An O atom (bonded to 1 Ga and 3 Zn; 3.48 Å from the defect) at interstitial H (charge +1; as a hydroxyl; nearest metals Ga at 2.4 Å, Ga at 2.6 Å, Zn at 2.6 Å, Zn at 2.6 Å and Zn at 2.6 Å) in amorphous oxide of Ga and Zn in the atomic ratio 1:1 was studied in r2SCAN meta-GGA (remark: such values missed their lab check; a learned potential made the glass; includes a lasting rearrangement of the glass), where its ¹⁷O quadrupolar coupling constant C_Q equals -2.51 MHz and its η (EFG) equals 0.76.
Within r2SCAN meta-GGA, an O atom (bonded to 3 In; 3.29 Å from the defect) at an O vacancy (charge 0; the missing O was bonded to 3 In and 1 Ga; nearest metals Ga at 1.6 Å, In at 1.9 Å, In at 2.4 Å, In at 2.5 Å and In at 3.7 Å) in amorphous oxide of In and Ga in the atomic ratio 3:1 (remark: such values missed their lab check; a learned potential made the glass) is found to have a ¹⁷O quadrupolar coupling constant C_Q of 2.66 MHz and a η (EFG) of 0.51.